Ga3AlBi3As (Pm); DFT (PBEsol); formation energy per atom: 0.01 eV/atom
TaPd2P2 (P-3m1); MS-B86bl; formation energy per atom: -0.43 eV/atom
KTlS2 (P-6m2); PET-OMat-S (machine-learned potential); formation energy per atom: -0.60 eV/atom
Ag2AuCu5 (Cmmm); vdW-DF-cx (remark: doubtful: it includes the strain energy of another functional's geometry); formation energy per atom: 0.05 eV/atom
MgCd3SeTe3 (P3m1); LAK; formation energy per atom: -0.75 eV/atom
Hf2RuPd (P4/mmm); DFT-LDA; formation energy per atom: -0.70 eV/atom
YGaAs2 (P-4m2); DFT (PBEsol); formation energy per atom: -0.48 eV/atom
Pb3Zn3Te4Se2 (P1); DFT-LDA (remark: doubtful: it includes the strain energy of another functional's geometry); formation energy per atom: -0.19 eV/atom
Hf2TeSe4S2 (C2); DFT-LDA (remark: doubtful: it includes the strain energy of another functional's geometry); formation energy per atom: -0.95 eV/atom
Rb2Cs2Zn4AsP3 (Cm); r2SCAN meta-GGA; formation energy per atom: -0.55 eV/atom
AgCu2Sn2 (P-6m2); DFT (PBEsol); formation energy per atom: 0.20 eV/atom
MnRuAs4 (P2/m); MACE-MPA-0 (machine-learned potential); formation energy per atom: -0.29 eV/atom